First-principles data

At the DFT-PBEsol level, the (001) face of yttrium palladium antimonide (YPd4Sb2) [P4_2/mnm, tetragonal] (slab thickness = 10.8 Å) shows a work function φ of 4.5 eV. At the r²SCAN+D3(BJ) level, ZnGePAs(010) [Cc, monoclinic] (slab thickness = 11.8 Å) shows an ionisation energy of 5.3 eV. At the DFT (r2SCAN) level, the point defect Al_Sn in Pd-Au-Sn compound PdAu6Sn [P-6m2, hexagonal] (1 out of 6) shows a substitution energy of -0.8 eV. According to hybrid DFT (HSE06), the (101) face of Ta-Nb-Ga compound TaNb4Ga3 [I4/mcm, tetragonal] (slab thickness = 9.1 Å) (remark: doubtful: the average over energy may be far from the value at the Fermi level itself, and can even change the other way) has a density of states N(E) averaged over approximately EF ± 0.2 eV of 0.622 states/eV per atom. According to hybrid DFT (HSE06), silver tin manganese telluride (AgSnMnTe3) [P2_1/m, monoclinic] has a total magnetic moment per atom of 0.7 μ_B/atom. At the N12 level, the (11-20) face of magnesium lead sulfide (MgPbS2) [R-3m, rhombohedral] (slab thickness = 9.7 Å) shows an ionisation energy of 4.1 eV. At the N12-SX level, InAl2NAs2(11-20) [P3m1, trigonal] (slab thickness = 9.6 Å) shows an electron affinity (EA) of 4.1 eV. At the r²SCAN+SOC level, the point defect Ag_Pd in Ca-Pd-Zn compound CaPd2Zn2 [P4/mbm, tetragonal] (1 out of 12) shows a density of states N(E) averaged over approximately EF ± 0.4 eV of 0.336 states/eV per atom.